Computed values

At the r2SCAN level, BaPb4Zr2Ti3O15 (Pm) shows an energy above hull (E_hull) of 26 meV atom⁻¹, a cohesive energy (E_coh) of 6.03 eV atom⁻¹, a calculated density of 7.43 g/cc and a formation enthalpy with spin-orbit coupling of -2.720 eV atom⁻¹.
At the r2SCAN+rVV10 level, CaLaSe2 (I41/amd) shows a zz component of the Ca electric-field-gradient tensor in its principal axis system of -0.77 ×10²¹ V/m², a Ca quadrupolar asymmetry parameter ηQ of 0.00, a modulus of the calcium nuclear quadrupole coupling e²Qq/h of 0.756 MHz, a highest nuclear quadrupole resonance frequency of calcium of 0.162 MHz, a zz component of the La electric-field-gradient tensor in its principal axis system of 2.01 ×10²¹ V/m² and a La quadrupolar asymmetry parameter ηQ of 0.00.
At the r2SCAN level, V3W3Cr (P-1) shows a zz component of the Cr electric-field-gradient tensor in its principal axis system of -0.45 ×10²¹ V/m², a Cr quadrupolar asymmetry parameter ηQ of 0.24, a modulus of the chromium nuclear quadrupole coupling e²Qq/h of 1.63 MHz and a highest nuclear quadrupole resonance frequency of chromium of 0.821 MHz.
At the r2SCAN level, Y6AuS5 (C2/m) shows a total DOS at the Fermi energy calculated with SOC of 0.32 per eV per atom.